Simulation summary

r²SCAN predicts that an arsenic-on-boron antisite next to a missing boron atom in cubic BAs (F-43m) (lowest-energy configuration for each charge state) (remark: not checked against measurements) has a P_min (q = 0), lowest principal value of the elastic dipole tensor Pij (P > 0 for expansion) of 6.3 eV, a P2 (q = 0), elastic dipole tensor eigenvalue with P1 ≤ P2 ≤ P3 (positive for expansion) of 10.7 eV and a maximum eigenvalue of the elastic dipole tensor Pij for q = 0 (positive = expansive) of 18.1 eV.

r²SCAN predicts that a hafnium atom occupying a silicon lattice site next to a missing silicon atom in low quartz (SiO2) (lowest-energy configuration for each charge state) (remark: depends on the cell's size; not checked against measurements) has a P_min (q = 0), lowest principal value of the elastic dipole tensor Pij (P > 0 for expansion) of -6.7 eV, a P2 (q = 0), elastic dipole tensor eigenvalue with P1 ≤ P2 ≤ P3 (positive for expansion) of 3.5 eV and a maximum eigenvalue of the elastic dipole tensor Pij for q = 0 (positive = expansive) of 4.5 eV.

DD-r²SCAN gives a substitutional zinc dopant next to interstitial hydrogen in Si (lowest-energy configuration for each charge state) a lowest eigenvalue of the elastic dipole tensor in charge state -1, with the Fermi level at the VBM (positive for lattice expansion) of 4.5 eV, an intermediate principal value of the elastic dipole tensor (positive = expansive) for charge state -1, Fermi level at the VBM of 5.8 eV and a P_max(q = -1, EF = E_VBM), largest eigenvalue of the elastic dipole tensor (positive = expansion) of 6.8 eV.

HSE06 gives a nitrogen atom occupying a carbon lattice site next to a sulfur atom occupying a carbon lattice site in 4H-SiC (P63mc) (lowest-energy configuration for each charge state) (remark: not checked against measurements) a lowest eigenvalue of the elastic dipole tensor in charge state +1, with the Fermi level at the VBM (positive for lattice expansion) of 4.1 eV, an intermediate principal value of the elastic dipole tensor (positive = expansive) for charge state +1, Fermi level at the VBM of 13.2 eV and a P_max(q = +1, EF = E_VBM), largest eigenvalue of the elastic dipole tensor (positive = expansion) of 21.9 eV.

r²SCAN predicts that a hafnium atom occupying a lanthanum lattice site next to a strontium atom occupying a lanthanum lattice site in A-La2O3 (lowest-energy configuration for each charge state) (remark: unreliable, as a carrier is only weakly bound; depends on the cell's size; not checked against measurements) has a lowest eigenvalue of the elastic dipole tensor in charge state -2, with the Fermi level at the VBM (positive for lattice expansion) of 2.5 eV, an intermediate principal value of the elastic dipole tensor (positive = expansive) for charge state -2, Fermi level at the VBM of 3.3 eV and a P_max(q = -2, EF = E_VBM), largest eigenvalue of the elastic dipole tensor (positive = expansion) of 5.0 eV.

DD-r²SCAN predicts that a chlorine atom occupying an oxygen lattice site next to a missing oxygen atom in cuprite Cu2O (lowest-energy configuration for each charge state) (remark: not checked against measurements) has a lowest eigenvalue of the elastic dipole tensor in charge state +1, with the Fermi level at the VBM (positive for lattice expansion) of -0.1 eV, an intermediate principal value of the elastic dipole tensor (positive = expansive) for charge state +1, Fermi level at the VBM of 0.0 eV and a P_max(q = +1, EF = E_VBM), largest eigenvalue of the elastic dipole tensor (positive = expansion) of 0.8 eV.

HSE06 predicts that a sulfur atom occupying an oxygen lattice site next to a missing oxygen atom in rhombohedral LaAlO3 (in the most stable geometry along its diffusion pathway) (remark: rough, as the host's stress is far from linear; a rival form or path lies close; not checked against measurements) has a lowest eigenvalue of the elastic dipole tensor in charge state +2, with the Fermi level at the VBM (positive for lattice expansion) of 14.5 eV, an intermediate principal value of the elastic dipole tensor (positive = expansive) for charge state +2, Fermi level at the VBM of 20.2 eV and a P_max(q = +2, EF = E_VBM), largest eigenvalue of the elastic dipole tensor (positive = expansion) of 27.7 eV.

r²SCAN predicts that a nitrogen atom occupying an oxygen lattice site next to a tungsten atom occupying a hafnium lattice site in HfZrO4 (Pc) (alloy with ordered site occupancies, energetically preferred defect structure taken separately for each charge) (remark: the supercell may bias an open shell's anisotropy; not checked against measurements) has a P_min (q = 0), lowest principal value of the elastic dipole tensor Pij (P > 0 for expansion) of -1.5 eV, a P2 (q = 0), elastic dipole tensor eigenvalue with P1 ≤ P2 ≤ P3 (positive for expansion) of 1.4 eV and a maximum eigenvalue of the elastic dipole tensor Pij for q = 0 (positive = expansive) of 7.0 eV.

DD-r²SCAN gives a nitrogen atom occupying an oxygen lattice site next to a zinc atom occupying an indium lattice site in cubic In2O3 (lowest-energy configuration for each charge state) (remark: not checked against measurements) a lowest eigenvalue of the elastic dipole tensor in charge state +4, with the Fermi level at the VBM (positive for lattice expansion) of 14.8 eV, an intermediate principal value of the elastic dipole tensor (positive = expansive) for charge state +4, Fermi level at the VBM of 18.3 eV and a P_max(q = +4, EF = E_VBM), largest eigenvalue of the elastic dipole tensor (positive = expansion) of 21.0 eV.

DD-r²SCAN gives a gallium atom occupying a magnesium lattice site next to a scandium atom occupying a magnesium lattice site in MgO (lowest-energy configuration for each charge state) (remark: the pair may not be bound; not checked against measurements) a lowest eigenvalue of the elastic dipole tensor in charge state +2, with the Fermi level at the VBM (positive for lattice expansion) of 5.8 eV, an intermediate principal value of the elastic dipole tensor (positive = expansive) for charge state +2, Fermi level at the VBM of 6.1 eV and a P_max(q = +2, EF = E_VBM), largest eigenvalue of the elastic dipole tensor (positive = expansion) of 6.3 eV.

DD-r²SCAN gives La on Zr's site next to interstitial H in monoclinic ZrO2 (P21/c) (in its lowest form at each charge) (remark: not checked against measurements) a lowest eigenvalue of the elastic dipole tensor in charge state -2, with the Fermi level at the VBM (positive for lattice expansion) of 15.4 eV, an intermediate principal value of the elastic dipole tensor (positive = expansive) for charge state -2, Fermi level at the VBM of 18.0 eV and a P_max(q = -2, EF = E_VBM), largest eigenvalue of the elastic dipole tensor (positive = expansion) of 26.9 eV.

GGA-PBEsol gives interstitial titanium in cubic Y2O3 (Ia-3) (in the most stable geometry along its diffusion pathway) (remark: the supercell may bias an open shell's anisotropy; not checked against measurements) a lowest eigenvalue of the elastic dipole tensor in charge state +2, with the Fermi level at the VBM (positive for lattice expansion) of 6.3 eV, an intermediate principal value of the elastic dipole tensor (positive = expansive) for charge state +2, Fermi level at the VBM of 6.3 eV and a P_max(q = +2, EF = E_VBM), largest eigenvalue of the elastic dipole tensor (positive = expansion) of 12.6 eV.